Simulation summary

HISS run on Ti₆P₂O (space group C2/m) finished: density of states within about 0.2 eV of the Fermi energy = 0.375 states/eV per atom
DFT (LDA) run on Mo₃RuCN (space group Imm2) (remark: doubtful: the average over energy may be far from the value at the Fermi level itself, and can even change the other way) finished: density of states within about 0.2 eV of the Fermi energy = 0.678 states/eV per atom
r2SCAN+SOC run on Ag₇Pb₃ (space group C2/m), under an applied pressure of 2.5 GPa finished: density of states within about 0.2 eV of the Fermi energy = 0.298 states/eV per atom
DFT-PBEsol run on Cu3Si (space group Fm-3m), on the lattice of Fe3Si finished: density of states within about 0.2 eV of the Fermi energy = 0.205 states/eV per atom, average electron speed at the Fermi level = 11.46 10⁵ m/s, C11 = 250.4 GPa, C12 = 257.2 GPa, C44 = 147.0 GPa
DFT-PBEsol run on LuZr4In (space group Cmmm) finished: density of states within about 0.2 eV of the Fermi energy = 1.160 states/eV per atom, modulus of rigidity (Hill average) = 29.54 GPa, Hill Young's modulus EH = 79.28 GPa, νH = 0.342, longitudinal wave velocity of the polycrystalline aggregate = 3.922 km/s, polycrystalline transverse sound velocity = 1.923 km/s
BEEF-vdW run on Au₃Cu₂ (space group P3̄m1), uniaxial strain ε = +3.6% along [112̄0] finished: density of states within about 0.2 eV of the Fermi energy = 0.307 states/eV per atom, axial stress under uniaxial loading (tensile positive) = 0.157 GPa
DFT-PBEsol run on CoNi₅Ti (space group I4mm) finished: density of states within about 0.2 eV of the Fermi energy = 1.403 states/eV per atom, electron spin polarization in an energy window around EF = -53.75 %, maximum site-projected spin moment = 1.645 μ_B
revTPSS run on NiZnAs (space group P4/nmm) finished: density of states within about 0.2 eV of the Fermi energy = 0.438 states/eV per atom
rev-vdW-DF2 run on Cr₂PdTe₆ (space group P3̄1m), uniaxial ε_[112̄0] = +1%, ε⊥ = 0 finished: density of states within about 0.2 eV of the Fermi energy = 0.448 states/eV per atom, electron spin polarization in an energy window around EF = 34.20 %, maximum site-projected spin moment = 2.704 μ_B, total energy per atom referenced to zero strain = 0.537 meV/atom, axial stress under uniaxial loading (tensile positive) = 0.758 GPa
r2SCAN+rVV10 run on Mo₂CrRuN₄ (space group P3̄m1) finished: density of states within about 0.2 eV of the Fermi energy = 0.712 states/eV per atom
TASK run on VNi7Ge2 (space group I4/mmm), at 2 GPa finished: density of states within about 0.2 eV of the Fermi energy = 0.420 states/eV per atom
DFT (r2SCAN) run on TaFeRh₆ (space group P4/mmm) finished: density of states within about 0.2 eV of the Fermi energy = 0.641 states/eV per atom, electron spin polarization in an energy window around EF = 7.32 %, maximum site-projected spin moment = 3.387 μ_B